Ba1 Br2 O2 Pb1 Zn1 in Cm, #8
functional: GGA-PBEsol
formation energy: -1.74 eV per atom

Ta4VCN4 in P3m1
functional: HSE
remark: doubtful: it includes the strain energy of another functional's geometry
formation energy: -1.10 eV per atom